Computed values

Task: estimate the r2SCAN+rVV10 result for CsMo$_3$Se$_3$ (P6$_3$/m).
Answer: reflectivity for light of wavelength 450 nm 40 %, reflectivity for light of wavelength 550 nm 37 %, reflectivity for light of wavelength 633 nm 33 % and reflectivity for light of wavelength 650 nm 32 %

Q: What does r2SCAN give for Na6IF12 (R-3)?
A: The product of resistivity and electron mean free path along the least favourable axis is 933 ×10⁻¹⁶ Ω m² and the spin polarization of the current is -99 %.

Task: estimate the r2SCAN+rVV10 result for C11H12O7S (P21/m).
Answer: energy above the convex hull 168 meV/atom, atomization energy per atom 4.90 eV/atom and theoretical density 1.63 g/cm^3

Task: estimate the r2SCAN result for MgAg$_2$Ga$_3$ (Pmc2$_1$).
Answer: closest Ag–Ga contact distance 2.70 angstrom and closest Mg–Ag contact distance 2.84 angstrom

Task: estimate the r2SCAN result for Nb$_2$Ru$_5$Ir (Pbam).
Answer: reflectivity for light of wavelength 450 nm 70 %, reflectivity for light of wavelength 550 nm 60 %, reflectivity for light of wavelength 633 nm 58 % and reflectivity for light of wavelength 650 nm 59 %

Q: What does r2SCAN give for CrRh$_4$AgGa$_2$ (P4/mmm)?
A: The principal component of the electric field gradient at the silver site is 0.35 ×10²¹ V/m² and the EFG asymmetry parameter η at the Ag site is 0.00.

Task: estimate the r2SCAN result for BaPt$_2$CuGa$_4$ (R$\bar{3}$m).
Answer: product of resistivity and electron mean free path along the least favourable axis 32.0 ×10⁻¹⁶ Ω m²

Task: estimate the r2SCAN result for HfTi2Pd (P4mm).
Answer: interband part of Im ε(ω) at a photon energy of 3 eV 14 and interband part of Im ε(ω) at a photon energy of 5 eV 9.2

Q: What does r2SCAN give for MoFeRh$_2$ (I4/mmm)?
A: The closest Fe–Rh contact distance is 2.68 angstrom and the closest Mo–Rh contact distance is 2.68 angstrom.

Task: estimate the r2SCAN result for YMgZn (P63/mmc).
Answer: calculated band gap E$_g$ 0.00 eV

Task: estimate the r2SCAN result for Au$_2$In$_2$Ga (P2$_1$/m).
Answer: product of resistivity and electron mean free path along the least favourable axis 19.6 ×10⁻¹⁶ Ω m²

Task: estimate the r2SCAN result for Cs$_2$SrSnO$_4$ (I$\bar{4}$).
Answer: effective mass of conduction electrons within the a–b plane 0.44 m_e and electron effective mass along c 0.43 m_e